Simulation summary

SrCaHf3O8 in No. 8
functional: vdW-DF-cx
remark: doubtful: it includes the strain energy of another functional's geometry
formation energy from the elements: -3.56 eV atom⁻¹

Cu2ZnIn2Se3S2 in Cm
functional: DFT-PBEsol
formation energy from the elements: -0.50 eV atom⁻¹

W2Nb3C5 in No. 187
functional: r2SCAN+rVV10
formation energy from the elements: -0.24 eV atom⁻¹

Mg2AgAl in No. 194
functional: DFT-r2SCAN
formation energy from the elements: -0.08 eV atom⁻¹

HfNb2N in No. 129
functional: DFT-HSE06
formation energy from the elements: -0.85 eV atom⁻¹

MgTiF6 (magnesium fluorotitanate) in No. 225
functional: mBEEF
formation energy from the elements: -3.75 eV atom⁻¹

ScAgSe2 in R3m
functional: DFT-PBEsol
formation energy from the elements: -1.08 eV atom⁻¹

ZnGe2 in No. 225
functional: PET-OMat-S (machine-learned potential)
formation energy from the elements: 0.19 eV atom⁻¹

Ca2Pd2Cu in No. 71
functional: DFT-PBEsol
formation energy from the elements: -0.54 eV atom⁻¹

Ta3VPt4 in I4/mmm
functional: DFT-PBEsol
formation energy from the elements: -0.64 eV atom⁻¹

CuPtNiAl3 in No. 99
functional: DFT-HSE06
remark: doubtful: it includes the strain energy of another functional's geometry
formation energy from the elements: -0.69 eV atom⁻¹

NaAlSnS4 in I-4
functional: DFT-r2SCAN
formation energy from the elements: -1.02 eV atom⁻¹

AgScZr2 in No. 25
functional: OFR2
formation energy from the elements: -0.10 eV atom⁻¹

Ti3Ta2NbMn3Ru3 in Cmm2
functional: DFT-HSE06
formation energy from the elements: -0.26 eV atom⁻¹

TiCuAl2 in No. 160
functional: DFT-HSE06
formation energy from the elements: -0.21 eV atom⁻¹

Ti2NbAu in No. 225
functional: optB86b-vdW
formation energy from the elements: -0.26 eV atom⁻¹

Hg2Zn2Se3Te in No. 160
functional: PET-OMAD-S (machine-learned potential)
formation energy from the elements: -0.35 eV atom⁻¹

NiAuIn2 in R3m
functional: AM05
remark: doubtful: it includes the strain energy of another functional's geometry
formation energy from the elements: 0.15 eV atom⁻¹

chalcopyrite ZnSnN2 in I-42d
functional: PET-MAD-S 1.6 (machine-learned potential)
formation energy from the elements: -0.13 eV atom⁻¹

SrCo2As2 in No. 139
functional: WC
remark: doubtful: it includes the strain energy of another functional's geometry
formation energy from the elements: -0.63 eV atom⁻¹

GaBr2Cl in No. 1
functional: r2SCAN+D3(BJ)
formation energy from the elements: -1.17 eV atom⁻¹

In3Ga2AlSb6 in No. 21
functional: PET-OMAD-S (machine-learned potential)
formation energy from the elements: -0.09 eV atom⁻¹

Sc2Te in No. 139
functional: DFT-HSE06
formation energy from the elements: -0.85 eV atom⁻¹

AgCdSeF in No. 129
functional: N12
formation energy from the elements: -0.87 eV atom⁻¹

ZrMo2S8 in No. 164
functional: r2SCAN+D3(BJ)
formation energy from the elements: -0.68 eV atom⁻¹

BeCd2Te3 in No. 156
functional: r2SCAN+rVV10
remark: doubtful: it includes the strain energy of another functional's geometry
formation energy from the elements: -0.41 eV atom⁻¹

CaSnF6 in No. 225
functional: PBEsol+D3(BJ)-ATM
formation energy from the elements: -3.08 eV atom⁻¹

Cu2In2TeS3 in No. 5
functional: BEEF-vdW
formation energy from the elements: -0.45 eV atom⁻¹

BaSrMg4Ag6 in No. 191
functional: PET-OMat-S (machine-learned potential)
formation energy from the elements: -0.23 eV atom⁻¹

K3Ag3Bi2 in R-3m
functional: r2SCAN-L
formation energy from the elements: -0.32 eV atom⁻¹

V2Pd in No. 129
functional: vdW-DF-cx
formation energy from the elements: -0.19 eV atom⁻¹

Cd3Sn3S4Se2 in No. 156
functional: mBEEF
remark: doubtful: it includes the strain energy of another functional's geometry
formation energy from the elements: -0.41 eV atom⁻¹